Relaxed structures from a DFT study of these cases:
- an O vacancy with added H near the interface of orthorhombic Hf0.5Zr0.5O2(100) on amorphous SiO2
- an O vacancy near the interface of orthorhombic Hf0.5Zr0.5O2(100) on amorphous SiO2

They can include metastable forms and reference structures, such as a clean host or a free molecule. Learned potentials proposed many of the starting structures, and made any amorphous part.

A periodic cell (HHf25O173Si37Zr25, charge +3), relaxed in r2SCAN:
261
Lattice="11.3069 0 0 0.0483 11.343 0 0 0 25.8547" pbc="T T T"
O 11.162 10.161 0.042
O 2.845 5.892 0.096
O 6.735 0.915 0.219
O 4.934 7.55 0.178
O 7.251 8.718 0.228
O 9.295 1.732 0.27
O 0.319 6.642 0.274
O 4.85 3.942 0.444
O 2.421 10.799 0.35
Zr 2.42 1.702 0.93
Zr 9.115 3.957 0.901
Hf 1.074 4.843 0.909
Hf 3.525 9.166 0.99
Zr 11.276 8.463 1.138
Zr 4.625 5.726 1.203
Hf 8.211 7.242 1.335
Zr 6.828 10.527 1.29
Hf 10.452 0.476 1.432
Hf 5.91 2.61 1.378
O 4.249 1.414 1.786
O 10.925 3.533 1.814
O 6.575 6.042 1.834
O 8.802 10.597 1.758
O 1.839 8.298 1.86
O 7.706 3.145 2.438
O 5.285 9.928 2.392
O 0.928 0.925 2.482
O 2.044 3.241 2.471
O 8.895 5.442 2.536
O 9.898 7.761 2.506
O 3.239 5.419 2.618
O 4.152 7.75 2.595
O 11.026 10.075 2.719
O 6.474 0.85 2.841
O 0.721 5.968 2.894
O 7.477 8.564 2.906
O 2.974 10.56 3.031
O 9.792 1.472 3.13
O 5.318 3.812 3.056
Zr 2.423 7.167 3.545
Zr 4.536 0.33 3.584
Zr 0.275 2.69 3.594
Zr 7.069 4.926 3.602
Zr 9.263 9.521 3.674
Hf 10.311 6.125 3.934
Hf 5.632 8.418 3.877
Hf 3.46 3.914 3.982
Hf 1.231 10.737 3.995
Hf 7.97 1.653 4.052
O 5.823 6.364 4.425
O 3.538 1.837 4.497
O 10.355 4.086 4.498
O 1.262 8.64 4.488
O 8.172 10.938 4.571
O 9.615 7.91 4.994
O 5.102 10.174 5.01
O 0.523 1.131 5.082
O 7.322 3.39 5.082
O 2.798 5.655 5.091
O 1.7 3.409 5.229
O 8.487 5.655 5.157
O 3.952 7.934 5.219
O 10.745 10.21 5.427
O 6.312 1.106 5.55
O 7.015 8.632 5.559
O 0.212 6.356 5.669
O 2.518 10.959 5.708
O 9.244 1.869 5.802
O 4.713 4.08 5.754
Zr 4.636 6.18 6.216
Zr 0.123 8.406 6.223
Zr 6.917 10.612 6.221
Zr 2.304 1.673 6.261
Zr 9.162 3.921 6.258
Hf 8.186 7.244 6.476
Hf 3.674 9.534 6.527
Hf 1.448 5.002 6.609
Hf 10.398 0.491 6.715
Hf 5.902 2.735 6.722
O 6.491 6.1 7.047
O 1.948 8.453 7.11
O 4.142 1.58 7.23
O 11.03 3.859 7.161
O 8.603 10.853 7.341
O 9.881 7.899 7.6
O 0.879 1.013 7.682
O 7.682 3.296 7.718
O 3.209 5.565 7.688
O 5.415 10.155 7.679
O 8.873 5.573 7.775
O 4.351 7.877 7.805
O 2.095 3.309 7.963
O 7.495 8.443 8.137
O 10.913 10.214 8.178
O 0.833 6.227 8.254
O 5.323 3.945 8.437
O 3.026 10.572 8.378
O 6.41 1.18 8.463
O 9.815 1.723 8.523
Zr 2.565 7.382 8.821
Zr 4.54 0.447 8.902
Zr 0.248 2.833 8.926
Zr 7.036 5.146 8.852
Zr 9.034 9.586 8.922
Hf 10.316 6.364 9.068
Hf 5.718 8.608 9.197
Hf 3.549 4.042 9.32
Hf 1.202 10.694 9.321
Hf 8.01 1.939 9.45
O 5.796 6.566 9.666
O 1.336 8.662 9.749
O 10.393 4.316 9.799
O 3.817 2.017 10.023
O 0.637 1.193 10.239
O 9.852 8.13 10.174
O 7.481 3.724 10.328
O 2.845 5.816 10.258
O 8.514 6.014 10.319
O 8.597 11.304 10.354
O 4.059 8.217 10.489
O 7.438 9.056 10.521
O 5.391 10.438 10.469
O 1.768 3.486 10.621
H 5.583 1.631 10.817
O 0.153 6.425 10.868
O 11.228 10.274 11.015
O 2.722 11.092 11.021
O 4.753 4.351 11.223
O 6.442 1.516 11.261
O 9.253 2.284 11.285
Zr 2.415 1.67 11.549
Zr 9.127 4.34 11.469
Zr 4.566 6.432 11.472
Hf 10.312 0.624 11.601
Hf 8.433 7.605 11.625
Zr 0.351 8.345 11.662
Zr 6.973 10.705 11.742
Hf 1.403 5.221 11.776
O 6.531 6.757 12.107
Hf 3.678 9.702 12.226
O 2.152 8.504 12.271
O 10.99 4.054 12.456
O 0.54 1.53 12.761
Hf 5.777 3.267 12.757
O 3.027 6.057 12.838
O 9.834 8.541 12.767
O 3.936 1.656 12.921
O 8.995 6.033 12.919
O 7.262 8.974 13.028
O 9.397 11.057 13.11
O 4.738 8.049 13.187
O 5.337 10.809 13.165
O 7.42 4.259 13.331
Si 0.379 2.992 13.448
O 1.933 3.604 13.36
O 0.704 6.484 13.35
Si 6.29 7.737 13.438
O 6.27 1.729 13.911
Si 9.937 9.726 13.905
O 2.802 10.4 13.926
Si 4.929 0.839 14.008
O 4.506 4.086 14.021
Si 2.106 6.615 14.15
O 0.261 9.649 14.087
Si 8.018 5.562 14.162
Si 3.023 4.011 14.633
O 6.928 6.754 14.567
O 10.972 2.925 14.834
Si 1.767 9.538 14.818
O 2.286 7.997 14.906
O 2.445 5.408 15.197
O 9.027 9.486 15.191
O 8.806 5.213 15.501
O 4.427 0.862 15.551
O 2.73 2.792 15.637
O 0.071 0.501 15.895
Si 10.876 1.998 16.158
O 1.597 9.904 16.385
O 9.319 1.929 16.518
Si 3.904 2.084 16.52
O 9.693 7.435 16.616
O 4.946 3.323 16.722
Si 9.173 8.959 16.731
Si 9.442 5.865 16.867
Si 0.394 10.735 17.069
O 10.797 5.08 17.226
O 0.457 2.694 17.296
O 10.358 9.861 17.355
O 7.386 3.212 17.54
O 7.746 9.068 17.504
Si 8.626 2.295 17.933
O 3.434 1.592 17.983
Si 5.92 3.676 17.971
O 8.508 5.643 18.129
Si 11.079 3.825 18.227
O 5.978 5.246 18.39
O 0.718 0.116 18.457
O 8.16 0.929 18.631
O 9.714 3.141 18.806
Si 7.046 8.895 18.991
O 5.449 2.728 19.187
Si 7.303 5.85 19.162
O 5.421 8.963 19.174
O 0.784 4.225 19.383
Si 4.107 1.865 19.454
O 7.375 7.412 19.517
O 1.282 6.837 19.656
O 0.614 9.354 19.878
O 7.694 10.033 19.929
Si 0.308 10.925 19.928
Si 8.452 0.082 19.976
O 4.522 0.464 20.113
O 10.055 11.142 20.142
Si 1.209 5.392 20.387
O 7.503 5.005 20.519
Si 1.506 8.197 20.516
O 3.054 8.661 20.456
O 3.223 2.65 20.568
Si 4.659 8.712 20.607
O 2.667 5.133 21.009
O 1.025 0.352 21.107
O 8.012 0.987 21.212
O 5.095 4.323 21.318
O 5.173 7.355 21.334
Si 3.569 3.921 21.541
O 0.159 5.467 21.619
Si 4.648 0.081 21.69
O 5.085 9.87 21.662
Si 6.606 4.57 21.794
O 0.915 7.94 22.017
O 3.258 0.277 22.443
Si 7.217 1.618 22.429
O 7.223 3.223 22.409
O 5.723 1.014 22.455
Si 1.687 0.552 22.552
Si 0.385 6.589 22.765
O 6.524 5.749 22.904
Si 5.456 6.965 22.877
O 3.356 3.677 23.134
O 1.415 2.034 23.153
O 4.079 6.606 23.635
O 10.343 6.653 23.646
O 6.139 8.198 23.702
O 1.166 10.831 23.657
O 8.021 1.227 23.791
O 1.57 6.195 23.78
Si 2.508 2.749 24.142
Si 2.793 6.851 24.606
O 3.319 1.63 24.974
O 2.625 8.373 25.144
Si 10.165 6.303 25.223
Si 5.868 8.596 25.215
Si 1.106 10.992 25.241
Si 7.902 1.744 25.284
O 1.853 3.448 25.511
O 10.674 4.654 25.496
O 5.196 10.009 25.645
O 7.412 3.248 25.657
O 0.578 1.112 25.802
O 8.623 5.747 25.781
O 9.66 7.851 25.822

A periodic cell (HHf25O173Si37Zr25, charge +2, net moment 1 μB), relaxed in r2SCAN:
261
Lattice="11.3069 0 0 0.0483 11.343 0 0 0 25.8547" pbc="T T T"
O 11.165 10.161 0.039
O 2.855 5.893 0.102
O 6.737 0.92 0.219
O 4.94 7.549 0.184
O 7.256 8.725 0.223
O 9.299 1.74 0.268
O 0.328 6.651 0.279
O 2.423 10.802 0.349
O 4.859 3.954 0.43
Zr 2.415 1.707 0.943
Zr 9.117 3.966 0.91
Hf 1.082 4.854 0.93
Hf 3.529 9.175 1.006
Zr 11.278 8.471 1.148
Zr 4.63 5.725 1.222
Hf 8.212 7.25 1.34
Zr 6.83 10.531 1.296
Hf 10.453 0.483 1.436
Hf 5.907 2.619 1.377
O 4.248 1.425 1.782
O 10.925 3.541 1.815
O 6.58 6.054 1.832
O 8.804 10.608 1.753
O 1.841 8.305 1.858
O 7.701 3.152 2.432
O 5.28 9.929 2.385
O 0.929 0.931 2.476
O 2.039 3.246 2.472
O 8.895 5.45 2.539
O 9.896 7.768 2.51
O 3.219 5.423 2.614
O 4.149 7.752 2.6
O 11.025 10.083 2.717
O 6.467 0.856 2.838
O 0.715 5.98 2.893
O 7.476 8.581 2.895
O 5.311 3.842 3.035
O 2.974 10.567 3.016
O 9.79 1.482 3.123
Zr 4.534 0.334 3.592
Zr 0.272 2.697 3.606
Zr 7.071 4.935 3.611
Zr 2.421 7.176 3.56
Zr 9.266 9.529 3.684
Hf 10.31 6.135 3.947
Hf 5.635 8.425 3.881
Hf 3.459 3.926 3.991
Hf 1.233 10.743 3.998
Hf 7.967 1.658 4.055
O 5.827 6.373 4.42
O 3.543 1.851 4.483
O 10.356 4.097 4.496
O 1.262 8.651 4.486
O 8.169 10.945 4.561
O 9.613 7.92 4.997
O 5.102 10.177 5
O 0.523 1.136 5.07
O 7.318 3.396 5.069
O 2.797 5.665 5.088
O 1.702 3.416 5.23
O 8.489 5.663 5.162
O 3.955 7.939 5.219
O 10.748 10.218 5.418
O 6.318 1.108 5.547
O 7.022 8.64 5.544
O 4.716 4.093 5.744
O 0.219 6.374 5.662
O 2.529 10.97 5.69
O 9.247 1.879 5.783
Zr 4.636 6.192 6.229
Zr 0.119 8.422 6.242
Zr 6.919 10.613 6.235
Zr 2.31 1.68 6.27
Zr 9.155 3.924 6.271
Hf 8.183 7.257 6.487
Hf 3.674 9.54 6.534
Hf 1.443 5.014 6.615
Hf 10.394 0.501 6.717
Hf 5.889 2.731 6.73
O 6.492 6.116 7.044
O 1.952 8.455 7.103
O 4.135 1.603 7.216
O 11.026 3.883 7.152
O 8.613 10.864 7.322
O 9.88 7.893 7.596
O 0.874 1.028 7.67
O 7.67 3.305 7.704
O 3.208 5.574 7.679
O 5.404 10.17 7.662
O 8.865 5.581 7.78
O 4.357 7.894 7.813
O 2.082 3.324 7.961
O 7.482 8.489 8.117
O 0.832 6.241 8.247
O 10.919 10.212 8.163
O 6.394 1.201 8.445
O 5.314 3.962 8.431
O 3.006 10.588 8.355
O 9.805 1.764 8.479
Zr 2.58 7.383 8.824
Zr 4.532 0.43 8.928
Zr 0.238 2.84 8.927
Zr 7.031 5.159 8.858
Zr 9.023 9.601 8.945
Hf 10.315 6.373 9.076
Hf 5.733 8.658 9.235
Hf 3.545 4.029 9.326
Hf 1.197 10.691 9.324
Hf 8.003 1.928 9.441
O 5.806 6.585 9.669
O 1.344 8.662 9.741
O 10.397 4.327 9.797
O 3.783 2.014 10.014
O 0.601 1.188 10.224
O 2.844 5.804 10.248
O 9.862 8.137 10.174
O 7.482 3.729 10.308
O 8.514 6.023 10.321
O 8.666 11.309 10.253
O 5.345 10.472 10.404
O 4.054 8.208 10.488
O 7.451 9.058 10.531
O 1.749 3.476 10.623
H 5.555 1.656 10.78
O 0.165 6.426 10.861
O 11.246 10.268 11.032
O 2.706 11.081 11.009
O 4.751 4.335 11.213
O 6.4 1.558 11.253
O 9.247 2.292 11.268
Zr 2.381 1.643 11.547
Zr 9.115 4.343 11.464
Zr 4.579 6.419 11.465
Hf 10.252 0.595 11.575
Hf 8.423 7.62 11.636
Zr 0.376 8.342 11.664
Hf 1.397 5.21 11.77
Zr 6.985 10.736 11.882
O 6.534 6.694 12.112
Hf 3.741 9.689 12.185
O 2.176 8.508 12.269
O 10.974 4.058 12.464
O 0.505 1.523 12.747
Hf 5.779 3.222 12.732
O 3.027 6.034 12.823
O 9.865 8.502 12.777
O 3.898 1.63 12.925
O 8.975 6.012 12.93
O 7.312 8.858 13.115
O 9.37 11.008 13.098
O 4.742 7.998 13.185
O 5.292 10.772 13.227
O 7.439 4.19 13.321
O 0.712 6.485 13.345
Si 0.359 2.98 13.439
O 1.915 3.592 13.36
Si 6.289 7.661 13.454
O 6.236 1.683 13.909
Si 9.946 9.696 13.899
O 2.813 10.404 13.898
Si 4.876 0.819 14.022
O 4.499 4.045 14.006
Si 2.121 6.617 14.13
O 0.27 9.649 14.087
Si 8.004 5.505 14.157
Si 3.016 4.005 14.615
O 6.868 6.637 14.586
O 10.972 2.911 14.839
Si 1.79 9.539 14.787
O 2.3 7.994 14.897
O 2.458 5.41 15.182
O 9.059 9.488 15.208
O 8.808 5.174 15.499
O 4.393 0.871 15.575
O 2.709 2.811 15.65
O 0.065 0.488 15.905
Si 10.871 1.985 16.159
O 1.628 9.908 16.36
O 9.313 1.918 16.525
Si 3.88 2.102 16.527
O 9.697 7.412 16.606
O 4.931 3.335 16.731
Si 9.203 8.943 16.733
Si 9.44 5.843 16.853
Si 0.423 10.715 17.061
O 10.796 5.064 17.228
O 0.445 2.673 17.312
O 10.4 9.825 17.37
O 7.377 3.212 17.536
O 7.78 9.061 17.518
Si 8.615 2.293 17.933
O 3.416 1.617 17.998
Si 5.913 3.682 17.971
O 8.509 5.638 18.124
Si 11.071 3.813 18.232
O 5.979 5.251 18.395
O 0.762 0.087 18.453
O 8.134 0.934 18.64
O 9.701 3.136 18.811
Si 7.069 8.891 18.997
O 5.446 2.74 19.194
Si 7.31 5.847 19.16
O 5.443 8.963 19.176
O 0.771 4.221 19.392
Si 4.104 1.875 19.459
O 7.389 7.406 19.528
O 1.278 6.835 19.661
O 0.609 9.351 19.91
O 7.715 10.027 19.94
Si 0.324 10.926 19.923
Si 8.46 0.085 19.975
O 4.523 0.47 20.109
O 10.07 11.167 20.106
Si 1.205 5.39 20.391
O 3.064 8.655 20.439
O 7.505 4.999 20.516
Si 1.515 8.192 20.523
O 3.226 2.651 20.585
Si 4.669 8.711 20.604
O 2.667 5.132 21.007
O 1.026 0.362 21.108
O 8.031 0.976 21.226
O 5.094 4.33 21.327
O 5.18 7.357 21.337
Si 3.569 3.926 21.554
O 0.162 5.466 21.629
Si 4.649 0.085 21.686
O 5.085 9.873 21.657
Si 6.609 4.571 21.795
O 0.943 7.931 22.028
O 3.26 0.282 22.438
O 5.73 1.012 22.448
Si 7.224 1.615 22.432
O 7.225 3.22 22.402
Si 1.689 0.56 22.554
Si 0.4 6.585 22.778
O 6.535 5.753 22.901
Si 5.461 6.967 22.882
O 3.354 3.685 23.144
O 1.418 2.044 23.151
O 4.084 6.601 23.633
O 10.355 6.66 23.653
O 6.139 8.2 23.706
O 1.169 10.838 23.656
O 8.023 1.231 23.796
O 1.583 6.186 23.789
Si 2.505 2.755 24.155
Si 2.805 6.852 24.617
O 3.315 1.631 24.976
O 2.638 8.376 25.142
Si 10.174 6.309 25.233
Si 5.868 8.598 25.222
Si 1.108 10.995 25.243
Si 7.905 1.751 25.29
O 1.853 3.454 25.52
O 10.681 4.664 25.504
O 5.197 10.012 25.643
O 7.416 3.255 25.652
O 0.577 1.115 25.797
O 8.628 5.754 25.782
O 9.666 7.856 25.825

A periodic cell (HHf25O173Si37Zr25, charge -1), relaxed in r2SCAN:
261
Lattice="11.3069 0 0 0.0483 11.343 0 0 0 25.8547" pbc="T T T"
O 9.681 7.975 0.006
O 11.18 10.254 0.021
O 6.721 1.05 0.161
O 2.876 5.993 0.159
O 4.942 7.631 0.225
O 9.298 1.865 0.282
O 0.346 6.77 0.314
O 7.259 8.829 0.252
O 4.868 4.1 0.404
O 2.436 10.908 0.377
Zr 2.412 1.827 0.968
Zr 9.109 4.108 0.957
Hf 1.091 4.966 0.974
Hf 3.55 9.294 1.084
Zr 11.288 8.596 1.193
Zr 4.638 5.824 1.31
Zr 6.823 10.68 1.288
Hf 10.456 0.599 1.444
Hf 5.899 2.764 1.371
Hf 8.223 7.382 1.402
O 8.787 10.73 1.743
O 4.244 1.576 1.782
O 10.914 3.659 1.825
O 6.597 6.169 1.845
O 1.857 8.427 1.876
O 7.681 3.3 2.433
O 2.019 3.391 2.445
O 5.306 10.07 2.413
O 0.931 1.072 2.462
O 8.897 5.591 2.57
O 9.904 7.913 2.558
O 6.475 1.002 2.749
O 3.186 5.57 2.66
O 4.157 7.899 2.655
O 11.031 10.221 2.673
O 0.692 6.105 2.924
O 5.275 4.018 3.001
O 7.471 8.662 2.957
O 2.999 10.703 3.032
O 9.774 1.593 3.114
Zr 4.596 0.491 3.647
Zr 0.255 2.825 3.638
Zr 2.419 7.328 3.638
Zr 7.059 5.096 3.654
Zr 9.26 9.689 3.728
Hf 7.936 1.789 4.045
Hf 3.414 4.064 4.029
Hf 10.306 6.286 4.02
Hf 5.645 8.581 3.98
Hf 1.241 10.868 3.993
O 5.818 6.518 4.448
O 3.482 1.969 4.46
O 10.323 4.211 4.504
O 1.224 8.788 4.497
O 8.065 11.076 4.552
O 0.496 1.263 5.046
O 9.564 8.075 5.049
O 5.048 10.321 5.048
O 7.28 3.538 5.066
O 2.738 5.803 5.12
O 1.672 3.538 5.237
O 8.472 5.798 5.191
O 3.93 8.064 5.241
O 10.666 10.38 5.24
O 6.156 1.279 5.335
O 4.651 4.225 5.715
O 0.158 6.489 5.72
O 6.952 8.799 5.686
O 2.452 11.074 5.722
O 9.145 1.979 5.772
Zr 2.314 1.789 6.317
Zr 9.111 4.057 6.3
Zr 4.564 6.333 6.291
Zr 11.336 8.646 6.31
Zr 6.846 10.882 6.338
Hf 8.126 7.384 6.571
Hf 3.596 9.65 6.614
Hf 10.356 0.583 6.658
Hf 5.841 2.867 6.679
Hf 1.358 5.126 6.661
O 6.429 6.124 7.045
O 1.928 8.467 7.093
O 4.135 1.714 7.222
O 10.951 3.948 7.156
O 8.661 10.795 7.255
O 0.805 1.165 7.627
O 7.627 3.435 7.735
O 3.147 5.637 7.691
O 9.844 7.97 7.656
O 5.327 10.212 7.667
O 11.132 10.213 7.728
O 8.805 5.664 7.816
O 4.29 7.957 7.845
O 6.535 1.191 7.945
O 1.995 3.389 7.948
O 0.751 6.244 8.339
O 7.411 8.304 8.302
O 9.736 1.752 8.435
O 5.246 3.953 8.433
O 3.018 10.777 8.386
Zr 6.942 5.265 8.898
Zr 2.51 7.417 8.873
Zr 4.809 0.542 9.021
Zr 0.174 2.89 8.962
Zr 8.796 9.693 9.065
Hf 1.155 10.827 9.127
Hf 10.215 6.45 9.162
Hf 7.908 2.002 9.325
Hf 5.68 8.779 9.292
Hf 3.436 4.002 9.354
O 1.201 8.772 9.617
O 5.697 6.621 9.679
O 10.311 4.367 9.816
H 8.314 0.108 9.983
O 3.55 1.938 10
O 0.555 1.22 10.15
O 2.739 5.793 10.252
O 9.646 8.126 10.252
O 10.614 10.386 10.333
O 7.289 3.728 10.418
O 8.423 5.985 10.388
O 3.865 8.16 10.502
O 4.872 10.41 10.519
O 6.222 1.444 10.624
O 1.6 3.531 10.634
O 7.244 9.042 10.821
O 0.044 6.561 11.004
O 9.161 2.228 11.116
O 4.665 4.287 11.071
O 2.152 10.848 11.145
Zr 4.477 6.403 11.427
Zr 0.167 8.706 11.421
Zr 2.19 1.546 11.509
Zr 9.06 4.294 11.481
Hf 10.104 0.472 11.647
Zr 6.698 10.97 11.673
Hf 1.258 5.285 11.845
Hf 8.313 7.576 11.82
Hf 5.921 3.066 12.133
O 6.431 6.446 12.121
Hf 3.419 9.562 12.205
O 1.869 8.28 12.263
O 8.496 11.161 12.434
O 10.88 4.019 12.522
O 0.315 1.52 12.67
O 3.03 5.843 12.834
O 9.943 8.208 12.897
O 10.999 10.38 12.948
O 3.502 1.016 12.955
O 8.818 5.843 12.995
O 4.645 7.798 13.128
O 6.096 1.299 13.156
O 7.451 3.864 13.248
O 5.205 10.407 13.158
O 1.922 3.34 13.284
Si 0.315 2.926 13.436
O 7.308 8.401 13.449
Si 6.143 7.329 13.517
O 4.567 3.466 13.615
Si 4.804 0.525 13.806
O 0.817 5.904 13.772
Si 10.379 9.319 14.013
Si 7.831 5.216 14.14
O 2.752 9.931 14.113
Si 2.297 6.183 14.312
Si 3.183 3.573 14.396
O 6.534 6.136 14.594
O 0.35 8.783 14.827
O 11.071 2.756 14.9
Si 1.937 9.003 15.124
O 9.238 9.63 15.127
O 2.908 4.952 15.187
O 2.581 7.508 15.165
O 4.76 0.715 15.432
O 2.862 2.41 15.489
O 8.695 5.02 15.494
O 0.381 0.331 15.971
Si 11.086 1.803 16.201
Si 4.098 1.876 16.377
O 9.553 7.377 16.453
O 9.528 1.612 16.6
O 5.06 3.192 16.559
Si 9.261 8.971 16.622
Si 9.425 5.791 16.727
O 1.86 9.614 16.656
O 10.816 5.023 17.059
Si 0.605 10.519 17.123
O 0.563 2.642 17.341
O 7.506 3.102 17.333
O 7.839 9.171 17.436
O 10.51 9.701 17.382
Si 6.046 3.606 17.769
O 3.667 1.439 17.886
Si 8.711 2.193 17.861
Si 11.098 3.827 18.131
O 8.646 5.594 18.116
O 6.105 5.182 18.172
O 0.915 11.334 18.495
O 8.087 0.957 18.68
O 9.745 3.115 18.717
Si 7.112 8.934 18.897
Si 7.355 5.83 19.019
O 5.574 2.761 19.065
O 5.494 9.07 19.18
O 0.686 4.345 19.343
O 7.345 7.402 19.315
Si 4.257 1.866 19.352
O 1.312 6.913 19.695
O 7.818 9.976 19.914
Si 8.473 0.082 19.979
Si 0.347 10.96 19.962
O 4.707 0.537 20.128
O 0.572 9.381 20.076
O 10.098 11.271 20.064
O 3.307 2.671 20.409
O 7.487 5.075 20.435
Si 1.183 5.449 20.38
O 3.108 8.748 20.421
Si 1.572 8.248 20.582
Si 4.718 8.803 20.607
O 2.646 5.106 20.943
O 1.012 0.445 21.134
O 5.094 4.37 21.221
O 8.011 0.898 21.27
O 5.212 7.447 21.349
Si 3.583 3.913 21.453
Si 4.701 0.169 21.711
Si 6.599 4.626 21.707
O 0.189 5.539 21.659
O 5.105 9.947 21.692
O 1.086 7.95 22.104
O 7.244 3.266 22.269
O 3.276 0.405 22.373
Si 7.254 1.669 22.434
O 5.755 1.077 22.531
Si 1.705 0.654 22.566
O 6.517 5.779 22.843
Si 0.464 6.628 22.838
Si 5.471 7.022 22.898
O 3.39 3.67 23.047
O 1.411 2.137 23.145
O 4.093 6.667 23.644
O 10.409 6.769 23.686
O 1.231 10.923 23.672
O 8.088 1.39 23.793
O 6.166 8.226 23.75
O 1.627 6.2 23.853
Si 2.515 2.846 24.148
Si 2.834 6.936 24.672
O 3.307 1.716 24.967
O 2.666 8.466 25.157
Si 7.917 1.892 25.297
Si 10.194 6.431 25.278
Si 5.872 8.668 25.263
Si 1.132 11.092 25.265
O 1.873 3.577 25.497
O 10.688 4.786 25.53
O 7.428 3.395 25.645
O 5.198 10.093 25.643
O 0.584 1.217 25.784
O 8.64 5.885 25.808
